When the ligand transfer O* + SiF4 → O-SiF3* + F*, which hands F to a top Sn atom (originally bonded to 5 O) on pristine rutile SnO2(110) (1.29 nm² supercell) is calculated with r²SCAN+rVV10 (remark: sensitive to the slab's thickness), the Bader charge of the reacting Sn atom at the transition state is 2.62 e, the Bader charge of the reacting O atom at the transition state is -1.42 e, the Bader charge of the reacting Si atom at the transition state is 3.39 e and the Bader charge of the reacting F atom at the transition state is -0.84 e.